First-principles data

Ag2F5K2 [P21/m]; DFT (r2SCAN); enthalpy of formation -2.02 eV per atom
LiIn [P63/mmc]; DFT (r2SCAN); enthalpy of formation -0.28 eV per atom
C9Mo2Ta3Zr6 [I4/mmm]; DFT (r2SCAN); enthalpy of formation -0.72 eV per atom
B2C4Lu [Pmma]; DFT (r2SCAN); enthalpy of formation -0.27 eV per atom